First-principles data

We ran GGA-PBE on orthorhombic CuBa$_2$O$_3$ (010) (Immm) (t$_{film}$ = 8.2 Å) (remark: doubtful: it includes the strain energy of another functional's geometry) and found that its surface energy is 0.55 J/m².
When bcc vanadium metal (110) (t$_{film}$ = 8.4 Å) is calculated with vdW-DF-C09, the surface energy is 3.01 J/m². Experimentally, V (bcc, Im-3m) has a mean surface energy of 2.5 J/m².
When δ′-niobium(III) nitride (10$\bar{1}$0) (P6$_3$/mmc) (t$_{film}$ = 10.3 Å) is calculated with LDA (remark: doubtful: it includes the strain energy of another functional's geometry), the surface energy is 2.93 J/m².
When L12 Ni$_3$Mn (111) (t$_{film}$ = 4.1 Å) is calculated with RPBE (remark: doubtful: it includes the strain energy of another functional's geometry), the surface energy is 1.74 J/m².
When chalcopyrite copper indium ditelluride (110) (t$_{film}$ = 6.7 Å) is calculated with GGA-PBE, the surface energy is 0.27 J/m².
When C49 titanium disilicide (001) (t$_{film}$ = 5.4 Å) is calculated with GGA-PBEsol (remark: doubtful: it includes the strain energy of another functional's geometry), the surface energy is 1.97 J/m².
We ran GGA-PBEsol on the (10-10) surface of hcp Mg (P63/mmc) (11.0 Å film) and found that its surface energy is 0.67 J/m². In the lab, Mg (P63/mmc) shows a mean surface energy of 0.79 J/m².
When the (001) surface of AlGaP2 (Pmmn) (14.4 Å film) is calculated with GGA-PBEsol, the surface energy is 0.69 J/m².
When the (10-10) surface of CV2 (P-3m1) (9.9 Å film) is calculated with GGA-PBE (remark: doubtful: it includes the strain energy of another functional's geometry), the surface energy is 3.41 J/m².
When rhombohedral GaInO$_3$ (0001) (R$\bar{3}$) (t$_{film}$ = 9.5 Å) is calculated with GGA-PBE, the surface energy is 1.00 J/m².
We ran EAM (force field) on monoclinic Al$_5$Ag (001) (P2/m) (t$_{film}$ = 6.9 Å) and found that its surface energy is 0.98 J/m².
When the (010) surface of orthorhombic MgSiN2 (Pna21) (6.5 Å film) is calculated with GGA-PBEsol, the surface energy is 2.11 J/m².
We ran r²SCAN on orthorhombic BiSn (001) (Cmce) (t$_{film}$ = 9.7 Å) (remark: doubtful: it includes the strain energy of another functional's geometry) and found that its surface energy is 0.37 J/m².
When the (010) surface of AuAlAsBr (Cc) (9.1 Å film) is calculated with PET-OMat-S (machine-learned potential), the surface energy is 0.22 J/m².
We ran GGA-PBEsol on a (10$\bar{1}$0) slab of sederholmite (nickel monoselenide) (t$_{film}$ = 9.5 Å) and found that its surface energy is 0.65 J/m².
When rhombohedral Li$_4$SrCTe (11$\bar{2}$0) (R3m) (t$_{film}$ = 8.5 Å) is calculated with LDA (remark: doubtful: the cells may differ in a second way, such as a distortion that only some of them made, so their differences needn't come from the stated change), the surface energy is 0.43 J/m².
When monoclinic NiFeB$_2$ (010) (P2$_1$/m) (t$_{film}$ = 4.5 Å) is calculated with PET-OMat-S (machine-learned potential), the surface energy is 2.81 J/m².
We ran GGA-PBEsol on the (010) surface of Nb2O5 (Pmmn) (6.4 Å film) and found that its surface energy is 0.75 J/m².
We ran GGA-PBEsol on the (010) surface of Ta2NbN3 (Amm2) (5.9 Å film) and found that its surface energy is 3.31 J/m².
We ran PET-OMat-S (machine-learned potential) on orthorhombic AlCoRu (001) (Cmcm) (t$_{film}$ = 8.5 Å) and found that its surface energy is 1.75 J/m².
When trigonal ordered In$_{0.75}$Al$_{0.25}$P (11$\bar{2}$0) (P3m1) (t$_{film}$ = 8.1 Å) is calculated with GGA-PBEsol, the surface energy is 0.63 J/m².
We ran r²SCAN on the (11-20) surface of NiTeSe (P3m1) (5.6 Å film) and found that its surface energy is 0.64 J/m².
When tetragonal Mo$_3$Nb$_2$ (110) (I4/mmm) (t$_{film}$ = 6.7 Å) is calculated with rev-vdW-DF2 (remark: doubtful: it includes the strain energy of another functional's geometry), the surface energy is 2.99 J/m².
We ran GGA-PBE on orthorhombic NiCo$_2$Fe$_3$ (100) (Cmmm) (t$_{film}$ = 7.6 Å) (remark: doubtful: it includes the strain energy of another functional's geometry) and found that its surface energy is 2.55 J/m².